1. m-HfO2 (111) slab in vacuum (P21/c, 3 cation layers), 4 H2O adsorbed on each surface per 49 Å² cell: r2SCAN+rVV10 (remark: not checked against measurements) mean cation Bader charge in cation layer 1 (counted from the surface, mean of both faces) 2.66 e, mean cation Bader charge in cation layer 2 (counted from the surface, mean of both faces) 2.66 e
2. a free-standing (111) film of 2 cation layers cut from polar orthorhombic (Pca21) Hf0.5Zr0.5O2, polar axis c, Hf and Zr in alternate planes, with 4 H2O taken up on each face per 45 Å² cell: r2SCAN+rVV10 (remark: not checked against measurements) mean cation Bader charge in cation layer 1 (counted from the polarization's positive face) 2.67 e, mean cation Bader charge in cation layer 2 (counted from the polarization's positive face) 2.68 e
3. a free-standing (100) film of 8 cation layers cut from tetragonal (P42/nmc) ZrO2, indexed on a 3.6 × 3.6 × 5.2 Å cell, with 3 HF taken up on each face per 37 Å² cell: r2SCAN+rVV10 (remark: not checked against measurements; it may have no barrier to the lower form; sensitive to the arrangement of H; only metastable) mean cation Bader charge in cation layer 1 (counted from the face with the higher vacuum level) 2.71 e, mean cation Bader charge in cation layer 2 (counted from the face with the higher vacuum level) 2.71 e, mean cation Bader charge in cation layer 3 (counted from the face with the higher vacuum level) 2.69 e, mean cation Bader charge in cation layer 4 (counted from the face with the higher vacuum level) 2.69 e, mean cation Bader charge in cation layer 5 (counted from the face with the higher vacuum level) 2.68 e, mean cation Bader charge in cation layer 6 (counted from the face with the higher vacuum level) 2.68 e